Calculations on the Cu-In compound Cu2In (space group #15) with r2SCAN yield a minimum first-shell coordination distance d_min of In of 2.674 Å and a first-shell In bond distance (max.) of 2.925 Å. With r2SCAN, we obtain for In4N3As (space group #156) (ε = -3.6% along [0001], all other strain components zero) (remark: doubtful: the k-mesh, or the interpolation on it, may be too coarse) a minimum first-shell coordination distance d_min of In of 2.130 Å and a first-shell In bond distance (max.) of 2.200 Å. Calculations on InGaAl2P4 (space group Cm) with r2SCAN yield a minimum first-shell coordination distance d_min of In of 2.508 Å and a first-shell In bond distance (max.) of 2.544 Å. Calculations on the In-Sn compound In4Sn (space group #12) with r2SCAN yield a minimum first-shell coordination distance d_min of In of 3.251 Å and a first-shell In bond distance (max.) of 3.748 Å. Calculations on InTaSe4 (space group P2/c) (+2% uniaxial strain along [100]) with r2SCAN (remark: doubtful) yield a minimum first-shell coordination distance d_min of In of 2.662 Å and a first-shell In bond distance (max.) of 2.840 Å. With HSE06, we obtain for In3GaP3As (space group Pm) a minimum first-shell coordination distance d_min of In of 2.542 Å and a first-shell In bond distance (max.) of 2.637 Å. With HSE06+D3, we obtain for InSe (indium selenide) (space group #12) a minimum first-shell coordination distance d_min of In of 2.664 Å and a first-shell In bond distance (max.) of 2.785 Å. Calculations on Ga2AlInTeSe3 (space group #8) with r²SCAN+D3(BJ) yield a minimum first-shell coordination distance d_min of In of 2.577 Å and a first-shell In bond distance (max.) of 2.761 Å. Calculations on Sc2InAlN4 (scandium indium aluminum nitride) (space group #6) with r2SCAN yield a minimum first-shell coordination distance d_min of In of 2.160 Å and a first-shell In bond distance (max.) of 2.213 Å. With r2SCAN, we obtain for InAlCd4Sr2Si2 (space group #5) a minimum first-shell coordination distance d_min of In of 2.837 Å and a first-shell In bond distance (max.) of 3.180 Å. With r2SCAN, we obtain for wolframite TaInO4 a minimum first-shell coordination distance d_min of In of 2.128 Å and a first-shell In bond distance (max.) of 2.231 Å. Calculations on ScInAl2N4 (space group C2/m) with r2SCAN yield a minimum first-shell coordination distance d_min of In of 2.257 Å and a first-shell In bond distance (max.) of 2.270 Å.